Simulation summary

When the reaction N(CH3)2* → CH3NCH2* + H* on Al/Cu-terminated η2-CuAl(001) (axes b < c < a) is calculated with optB88-vdW//rev-vdW-DF2 (remark: the same calculation in rev-vdW-DF2 missed its lab check; the barrier may be too low, as DFT didn't follow the whole path), the energy barrier for the surface reaction from the adsorbed initial state is 0.81 eV. We ran LC-ωPBE-D3(BJ)/SMD//B3LYP-D4 with no outer waters on the reaction [Sn(OH)6]²⁻ + C6H6O2 ⇌ [Sn(C6H4O2)(OH)4]²⁻ + 2 H2O in aqueous solution (ligand, in any protonation state: catecholate) (remark: not checked against measurements, and ωB97M-V/SMD's mean absolute error on binding constants is 9.3 log units) and found that its log K_eq at 25 °C is 11.6. We ran DD-r2SCAN on a vacant oxygen site neighboring a tin-on-gallium substitution (Va_O–Sn_Ga) in monoclinic Ga2O3 (on the Ga site with 4 O neighbours at a mean 1.84 Å and the O site with 3 Ga neighbours at a mean 1.91 Å, net spin 1 μB at charge +2 and 0 μB at charge +1, in a metastable form at charge +2) (remark: one charge is never the lowest (negative U); the pair isn't bound at some charges) and found that its E(1+/2+) - E_VBM is 1.87 eV and its E_CBM - E(1+/2+) is 3.67 eV. When the reaction GeH3SiH3(g) → GeH2SiH3* + H* (dissociative adsorption) at two bonded surface atoms (bare Ge and bare Ge) on otherwise H-terminated Ge(110) (1.36 nm² cell) is calculated with r2SCAN+rVV10, the d(Ge–Ge) at the TS (bond formed) is 2.99 angstrom, the R(H-Ge) in the transition-state geometry, new bond is 1.64 angstrom, the transition-state interatomic distance of the Ge–H bond broken in the reaction is 1.90 angstrom and the lower bound on the magnitude of the imaginary frequency at the transition state is 272 cm⁻¹. When the ligand transfer F* + SnCl4 → Cl* + SnFCl3, which hands Cl to a top In atom (originally bonded to 3 O and 3 F) on fluorinated bixbyite In2O3(111), with 3.4 F per nm² (1.78 nm² cell) is calculated with rev-vdW-DF2//r2SCAN+rVV10 (remark: not checked against measurements; the reagent may bind far more strongly at the surface's O), the adsorption energy of the unreacted molecule (negative = exothermic) is -1.44 eV. We ran DD-RSH-CAM on a potassium-on-germanium substitution (K_Ge) in triclinic ordered GeSe0.25S0.75 (P-1, no. 2) (an ordered alloy, on the 2i site with 3 S neighbours at a mean 2.44 Å) and found that its shortest K–S bond length, q = -1 is 2.97 angstrom and its distance of the K atom from the lattice site, charge -1 is 0.45 angstrom. We ran DFT (PBEsol) on H migration along the Σ5 (310)[001] symmetric tilt grain boundary in fcc Al (remark: the same calculation in r2SCAN missed its lab check) and found that its H_i migration barrier, [001] direction is 0.17 eV and its H_i migration barrier, [1-30] direction is 0.23 eV. When the reaction Cu(P(CH3)3)(acac)* → Cu(CH3C(O)CHC(CH2)O)(P(CH3)3)* + H* on Al-terminated θ-CuAl2(001) precovered with 21.9 Cu per nm² (1.83 nm² cell, acac: acetylacetonate) is calculated with rev-vdW-DF2 (remark: this method missed its lab check on clean surfaces' barriers; the surface itself rearranges; counts from the reactant's rearranged layer; the top may be too high, as its layer is in a higher form than the reactant's; the layer is metastable), the TS energy vs. gas-phase reactant is -1.76 eV. When silver in an interstitial position (Ag_i) in galena (PbS) (Fm-3m, no. 225) is calculated with r2SCAN+rVV10 with HSE06 band edges + a hydrogenic model with r2SCAN's band mass (remark: a lower state may be missing; spin-orbit coupling matters here, and is left out; less sure for a partly filled d or f shell; this method missed its lab check), the E(0/1+) - E_VBM is 0.80 eV and the E_CBM - E(0/1+) is 0.00 eV. When the reaction CH3CH(CH3)OH* → CH3CH(CH3)O* + H* on Mo(110) precovered with 8.0 Cl per nm² (1.12 nm² cell) is calculated with harmonic transition-state theory on RPBE//rev-vdW-DF2 (remark: the layer rearranges into a higher form than its reference, and a lower one may exist; may be too fast, as any rise to the separated fragments isn't counted; the reactant is unbound in this method, so this means little), the decadic logarithm of the forward rate coefficient in s⁻¹ at 200 °C is 4.3, the decadic logarithm of the forward rate coefficient in s⁻¹ at 300 °C is 5.8 and the decadic logarithm of the forward rate coefficient in s⁻¹ at 400 °C is 6.9. When interstitial H paired with interstitial O in cubic Nb (Im-3m, no. 229) (108-site supercell, 3.27 Å apart, sharing 1 host neighbour, H beside 4 Nb, O beside 6 Nb) is calculated with RPBE on rescaled r2SCAN geometries (remark: not checked against measurements), the binding energy (positive for attraction) is -0.136 eV. When gaseous GaMe2(Me-amd) (name: (N,N'-dimethylacetamidinato)dimethylgallium) is calculated with G0W0@ωB97X-D3(BJ)//ωB97X-D3(BJ) (remark: not checked against measurements), the binding energy of occupied level 14 counted down from the HOMO, degenerate levels counted once is 16.4 eV, the binding energy of occupied level 15 counted down from the HOMO, degenerate levels counted once is 16.5 eV, the binding energy of occupied level 16 counted down from the HOMO, degenerate levels counted once is 17.5 eV, the binding energy of occupied level 17 counted down from the HOMO, degenerate levels counted once is 21.2 eV, the binding energy of occupied level 18 counted down from the HOMO, degenerate levels counted once is 23.1 eV and the binding energy of occupied level 19 counted down from the HOMO, degenerate levels counted once is 24.0 eV. When Mo migration by the vacancy mechanism in Ti3SiC2 (P63/mmc) (on Si's site, paired with a vacancy of Si) is calculated with r2SCAN meta-GGA (remark: not checked against measurements), the solute–vacancy binding energy (positive = attractive) is -0.04 eV. We ran B3LYP-D4/C-PCM on TS3 for Sc–O bond cleavage in ScCl2(H2O)-OSc(OH)2(H2O) (Sc2O3 cluster model) by aqueous HF2⁻ (3 further explicit waters, etchant at 1 mol/L, a path on which the metal first binds the new group; at this point: 2 H transfers) and found that its internuclear distance of the scissile Sc–O bond to the leaving group is 2.259 angstrom and its magnitude of the imaginary wavenumber is 900 cm⁻¹. We ran r2SCAN meta-GGA on an In atom (bonded to 6 O; 3.41 Å from the defect) at interstitial H (charge +1; as a hydroxyl; nearest metals In at 2.6 Å, In at 2.6 Å, In at 3.0 Å, In at 3.4 Å and In at 3.4 Å) in amorphous In-Ga oxide (In:Ga = 1:1) (remark: such values missed their lab check, which had only other elements; a learned potential made the glass) and found that its ¹¹⁵In C_Q is 240 MHz and its electric field gradient asymmetry parameter is 0.40. When the reaction O-H* + Si2Cl6 → O-Si(SiCl3)Cl2* + HCl (first ligand exchange; SiCl3 = trichlorosilyl) on hydroxylated MgO(111), with 13.1 bridging OH per nm² (0.91 nm² cell) is calculated with transition-state theory on RPBE//r2SCAN+rVV10 (remark: r2SCAN+rVV10 missed its lab check on barriers), the log10 of the reaction rate per free site (s⁻¹) from the gas phase at 1 Torr and 200 °C is -13.0, the log10 of the reaction rate per free site (s⁻¹) from the gas phase at 1 Torr and 300 °C is -10.7 and the log10 of the reaction rate per free site (s⁻¹) from the gas phase at 1 Torr and 400 °C is -9.1. We ran harmonic transition-state theory on rev-vdW-DF2 on the reaction Ni(Me-amd)2* → Ni(Me-amd)* + Me-amd* on Ni/Si-terminated NiSi(111) precovered with 7.8 Ni per nm² (1.54 nm² cell, Me-amd: N,N'-dimethylacetamidinate) (remark: this method missed its lab check on clean surfaces' barriers; the surface itself rearranges; the saddle has no imaginary mode on a rigid slab; may be too fast, as any rise to the separated fragments isn't counted) and found that its decadic logarithm of the forward rate coefficient in s⁻¹ at 200 °C is 6.8, its decadic logarithm of the forward rate coefficient in s⁻¹ at 300 °C is 7.7 and its decadic logarithm of the forward rate coefficient in s⁻¹ at 400 °C is 8.3. When Y on Hf's site in HfO2 (Pca21) (charge +1, spin 1, about C1 symmetry, nucleus: Y with 7 O at 2.14 to 2.41 Å, part of the defect, 4.63 Å from the atom with the most spin) is calculated with DD-PBE0 on HSE06 geometries (remark: a lower, rearranged state exists; the defect's images may have set the spin's place; the electron may be partly the host's own), the net unpaired spin inside the atomic Voronoi polyhedron is 0.003 electrons. We ran r2SCAN meta-GGA on a freestanding nanowire (growth direction [001], diameter 0.93 nm) of orthorhombic ZrSi2 (Cmcm, no. 63) (15 atoms per repeat, as Zr5Si10, 300 K, current along the wire) (remark: not checked against measurements; partly reconstructed from the ideal cut; magnetic here, unlike the bulk, perhaps spuriously; very sensitive to the Fermi level) and found that its ballistic conductance G_b is 1.62 G₀, its Sharvin conductance per unit cross section G_Sh/A is 0.183 ×10¹⁵ S/m², its ballistic conductance per area normalized to the bulk value is 0.490, its CRTA conductivity divided by the bulk value at identical τ is 0.358 and its majority-spin fraction of the ballistic conductance is 44 %. We ran HSE06 on r2SCAN geometries on an O atom (bonded to 3 Ga at 1.85 to 1.98 Å) in non-crystalline Ga-Zn oxide of metal composition Ga:Zn = 2:1 (defect-free, quenched sample 7) (remark: such values missed their lab check; a learned potential made the glass) and found that its ¹⁷O QCC (C_Q) is 5.90 MHz. We ran HSE06-D3(BJ)//r2SCAN+rVV10 on the etch step *AsH2 + *AsH → *As + AsH3(g) (AsH3 forming from AsH2 and a neighbouring AsH; once the site has reacted with 3 HCl) on bare In0.5Ga0.5As(110) (1.46 nm² cell) (remark: its k-points omit Γ, so the gap may be too wide; other bonds change too; the alloy is an ordered stand-in; the product's form varies between like surfaces) and found that its calculated post-step slab gap (thin slab, incl. surface states, free of gaseous products) is 2.04 eV, its highest occupied eigenvalue of the reacted slab, referenced to the vacuum level, with no gas-phase products present is -6.17 eV and its E_LUMO of the reacted slab (E_vac = 0, any gas product removed) is -4.13 eV. We ran RPBE//rev-vdW-DF2 on SiH2F2* → SiH2F* + F* on Si/Ti-terminated Ti5Si3(0001) (remark: the program warned about an electronic state; the barrier may be too low, as DFT didn't follow the whole path) and found that its energy barrier for the surface reaction from the adsorbed initial state is 0.27 eV and its TS energy vs. gas-phase reactant is -1.29 eV. When gas-phase silyl group transfer between IrCl3 and SiHCl3 producing Ir(SiCl3)Cl2 and HCl is calculated with PW6B95-D3(BJ)//ωB97X-D3(BJ) (remark: not checked against measurements; strong spin-orbit coupling is left out), the enthalpy barrier at 298 K with respect to the free reactants on the triplet potential energy surface is -44.2 kJ mol⁻¹. When the reaction Co(EtCp)2(g) + H2(g) + 2 SiH4(g) → CoSi2(s) + 7 C2H4(g) is calculated with optB88-vdW//rev-vdW-DF2 (remark: this method missed its lab check, putting depositions too far uphill), the ΔE_elec of reaction is 0.25 eV, the free energy of reaction, ΔG_r, at 200 °C and a partial pressure of 1 bar for each gas is -1.91 eV, the free energy of reaction, ΔG_r, at 300 °C and a partial pressure of 1 bar for each gas is -2.44 eV and the free energy of reaction, ΔG_r, at 400 °C and a partial pressure of 1 bar for each gas is -2.96 eV. We ran r2SCAN-D4/SMD//B3LYP-D4 on the aqueous cleavage of the Si-O bond of Si((CH2)3NH2)(OH)2-OSiH3 (a cluster model of a low-k film or a silane's monolayer) by H3PO4 (3 further explicit waters, etchant at 1 mol/L, associative path) (remark: this method missed its lab check; the change with temperature is unreliable) and found that its common logarithm of the transition-state theory (TST) rate per bond per second in 1 molar etchant at 80 °C is 4.7 and its common logarithm of the transition-state theory (TST) rate per bond per second in 1 molar etchant at 160 °C is 6.1. We ran HSE06 hybrid DFT on a magnesium-on-zinc substitution neighboring a lithium-on-zinc substitution (Mg_Zn–Li_Zn) in B4 ZnO (charge 0, spin 1/2, about Cs symmetry, nucleus: O with 4 Zn at 1.95 to 1.99 Å, 3.05 Å from the atom with the most spin, mean of 2 alike) and found that its a_iso(¹⁷O) is -4.05 MHz, its ¹⁷O anisotropic hfi parameter (A∥ − a)/2 is -7.97 MHz, its C_Q(¹⁷O) is -0.97 MHz, its asymmetry parameter η is 0.24, its net unpaired spin inside the atomic Voronoi polyhedron is 0.044 electrons and its s-projected spin magnetization within the atom's PAW sphere is 0.001 electrons. When an Ru atom inserted into amorphous GeO2 (charge +3, Fermi level at mid-gap, mean over cells' lowest sites) is calculated with PBEsol on r2SCAN geometries (remark: not checked against measurements; a learned potential made the glass), the solution energy with respect to elemental bulk Ru is 4.26 eV and the incorporation energy relative to an isolated Ru atom is -3.51 eV. When aq. ClO⁻ oxidation of SiH(GeH3)2-GeH3 (Si-Ge bond, cluster model for SiGe) (3 further explicit waters, etchant at 1 mol/L, multistep oxidation) is calculated with PBE0-D3(BJ)/SMD//B3LYP-D4 (remark: this method missed its lab check; the change with temperature is unreliable; only the oxidant's O transfer was searched, and its Cl transfer may be much faster; ωB97M-V's barriers for Ge and SiGe are far above those from measured etch rates), the common logarithm of the transition-state theory (TST) rate per bond per second in 1 molar etchant at 80 °C is 2.7. We ran r2SCAN+rVV10 on the etch step (*O)3Si(OCH3) + HCl(g) → (*O)3SiCl + CH3OH(g) (HCl replacing OCH3) on OCH3-terminated α-cristobalite SiO2(101) at 4.9 OCH3 nm⁻² (1.63 nm² cell) and found that its newly formed Si–Cl bond distance in the product state is 2.03 angstrom. When a palladium-on-tantalum substitution (Pd_Ta) in B-Ta2O5 (C2/c, no. 15) (with the pure elements as reservoirs) is calculated with HSE06 hybrid DFT (remark: an unsure finite-size correction; a hybrid suits this metal reservoir poorly; not checked against measurements), the formation energy (charge -5, Fermi level at VBM) is 26.82 eV. When an Zr atom inserted into amorphous TiSi (relaxed from the largest voids, mean over sites) is calculated with r2SCAN meta-GGA (remark: not checked against measurements; a learned potential made the glass), the solution energy with respect to elemental bulk Zr is -0.54 eV. When an O atom (neighbours Ga at 1.86 Å (which has 4 O), Ga at 1.92 Å (3 O), In at 2.11 Å (6 O); 3.03 Å from the defect) at an O vacancy with one H 2.7 Å away (charge -1; as H on metal; the missing O was bonded to 1 In, 1 Ga and 1 Zn; the metals nearest to the vacant site are Ga at 1.6 Å, Zn at 1.7 Å, In at 2.3 Å, Zn at 3.2 Å and Zn at 3.7 Å) in amorphous 5:1:6 indium-gallium-zinc oxide is calculated with r2SCAN meta-GGA (remark: not checked against measurements; a learned potential made the glass; it may ionize in a larger cell; metals trap two of the electrons, and in HSE06 such forms are almost never as stable as charge +1; without the cell's charged background, about 0.2 eV higher per unit of positive charge; with the core hole its sign may differ), the initial-state oxygen 1s core-electron binding energy minus its mean value in the film without defects is 0.12 eV and the initial-state ΔBE(O 1s) vs. the same atom without the defect is -0.68 eV.